DFT results

Within optB88-vdW//r2SCAN+rVV10, (cyclopentadienyl)tris(dimethylamido)hafnium adsorbed on a full inhibitor layer of 2,2,6,6-tetramethyl-3,5-heptanedione (enol) (bound by Hthd + OH* → C11H19O2* + H2O; 1.4 per nm²), less one molecule per cell, on a-SiO2 with a surface OH coverage of 4.1 per nm² (supercell area of 1.45 nm²) (remark: not checked against measurements; one patch of a glass that a learned potential made; the slab has a lower form) is found to have a molecular adsorption energy (negative if bound) of -1.33 eV.

Within r2SCAN+rVV10, trichloro(cyclopentadienyl)hafnium adsorbed on a full inhibitor layer of acetic acid (bound by AcOH → C2H3O2* + ½ H2; 7.4 per nm²) on pristine W(110) (supercell area of 1.48 nm²) (remark: not checked against measurements) is found to have a molecular adsorption energy (negative if bound) of -0.58 eV.

Tricarbonyl(cycloheptatriene)molybdenum adsorbed on bare Ru(0001) (1.01 nm² cell) was studied in RPBE//r2SCAN+rVV10 (remark: not checked against measurements; the adsorbed molecule has a nearly broken bond), where its molecular adsorption energy (negative if bound) equals -1.31 eV.